Simulation summary

A neutral Hf interstitial in HfWTi2O8 (C2) (36-atom cell, from the pure elements) was studied in HSE06 (remark: doubtful: it includes the strain energy of another functional's geometry), where its ΔE$_f$ equals -0.54 eV.
the strontium magnesium tin silicide SrMg$_2$SnSi (I4mm, tetragonal) was studied in r2SCAN, where its N(E) within ~0.2 eV of E$_F$ equals 0.278 states/eV per atom.
Sc2Zr3Zn2 (R3m) was studied in HSE06, where its calculated E$_{gap}$ equals 0.00 eV.
A neutral Ge antisite on the Sr site in Sr$_2$MnGe$_2$O$_7$ (P$\bar{4}$2$_1$m, tetragonal) (48-atom cell, from the pure elements) was studied in AM05 (remark: doubtful: it includes the strain energy of another functional's geometry), where its ΔE$_f$ equals 5.43 eV.
An As dopant on a S site (site 5 of 6) in cadmium zinc sulfide Cd$_2$ZnS$_3$ (Cm, monoclinic) (1 in 18) was studied in vdW-DF-cx, where its net spin magnetisation per cell equals 0.973 μ_B and its highest spin moment of any atom equals 0.415 μ_B.
Within HSEsol, ZrMo$_4$ intermetallic (I4/m, tetragonal) is found to have a calculated E$_{gap}$ of 0.00 eV.
Within HSE06, Ti$_6$P$_2$O (C2/m, monoclinic) is found to have a N(E) within ~0.4 eV of E$_F$ of 0.444 states/eV per atom.
Within HSE06, a neutral vacant Sb site in Al$_7$As$_5$Sb$_2$ (I$\bar{4}$m2, tetragonal) (28-atom cell, from the pure elements) (remark: doubtful: it includes the strain energy of another functional's geometry) is found to have a ΔE$_f$ of 3.78 eV.
Within HSE06, La$_3$Pt$_3$Ni intermetallic (Imm2, orthorhombic) (remark: doubtful: it includes the strain energy of another functional's geometry) is found to have a formation energy per atom of -1.04 eV atom⁻¹.
The (001) surface of CaSn2Bi2 (Cmcm) (9.2 Å film) was studied in LDA (remark: doubtful: it includes the strain energy of another functional's geometry), where its surface energy γ equals 0.59 J m-2.
Within r2SCAN, a neutral N antisite on the Si site in CaRhSiN (P4/nmm, tetragonal) (32-atom cell) is found to have an avg. 1NN radial relaxation around the defect (+ outward, − inward) of -0.350 Å and a displacement d$_{max}$ of the most displaced host atom of 0.350 Å.
Pb$_4$Si$_4$Ge$_3$C$_5$ (Imm2, orthorhombic) was studied in HSE06, where its N(E) within ~0.4 eV of E$_F$ equals 0.167 states/eV per atom.
A Pt dopant on a Ru site in La$_3$Ru intermetallic (Pnma, orthorhombic) (1 in 8) was studied in r2SCAN, where its N(E) within ~0.4 eV of E$_F$ equals 1.094 states/eV per atom.
A (001) film of Nb (about 14 Å thick, with Mo for the outermost Nb) was studied in HSE06, where its calculated E$_{gap}$ equals 0.00 eV.
A neutral vacant Ru site (14-fold site) in TiRu$_4$NiAl$_2$ intermetallic (R$\bar{3}$m, rhombohedral) (32-atom cell, from the pure elements) was studied in optB88-vdW (remark: doubtful: it includes the strain energy of another functional's geometry), where its ΔE$_f$ equals 1.61 eV.
Within PET-OMat-S (machine-learned potential), Ni substituting for Cr in Zr2CrZn (P4/mmm) (1 in 8) is found to have a substitution energy of -1.00 eV.
Within r2SCAN, a neutral Ti interstitial in Ti3Bi (C2) (32-atom cell) is found to have a N(E) within ~0.4 eV of E$_F$ of 1.025 states/eV per atom.
A neutral vacant Al site (site 1 of 5) in ordered AlAs$_{0.4}$Sb$_{0.6}$ (R3m, rhombohedral) (40-atom cell) was studied in AM05 (remark: doubtful: the moment doesn't fit the electron count, so bands are partly filled on this k-mesh), where its net spin magnetisation per cell equals 0.729 μ_B and its highest spin moment of any atom equals 0.146 μ_B.
Ba2Sc2Cu2Te3Se3 (Cm) was studied in r2SCAN, where its theoretical density equals 5.619 g cm⁻³, its mean nearest-neighbour distance equals 2.681 Å, its lattice parameter a equals 14.46 Å, its b-axis lattice constant equals 4.179 Å, its unit-cell edge length c equals 10.90 Å and its lattice parameter β (conventional cell) equals 93.96 deg.
Within PET-MAD-S 1.6 (machine-learned potential), a (101)-oriented surface of TiV$_3$ intermetallic (P4/nmm, tetragonal) (8.7 Å film) is found to have a surface energy γ of 2.61 J m-2.
A (010)-oriented surface of yttrium iron nickel germanide Y$_2$FeNiGe$_4$ (Amm2, orthorhombic) (4.1 Å film) was studied in HSE06, where its N(E) within ~0.2 eV of E$_F$ equals 0.363 states/eV per atom.
Within PET-OMat-S (machine-learned potential), Tl$_2$MnBr$_2$Cl$_4$ (I4/mmm, tetragonal) is found to have a V/N of 28.9 A^3/atom.
Ga substituting for Si in FeAl3Si2 (Pbcn) (1 in 8) was studied in PBEsol, where its N(E) within ~0.4 eV of E$_F$ equals 0.278 states/eV per atom.
Within r²SCAN+D3(BJ), the (10-10) surface of Ti2V4W3 (P-3m1) (11.3 Å film) (remark: doubtful: it includes the strain energy of another functional's geometry) is found to have a surface energy γ of 3.54 J m-2.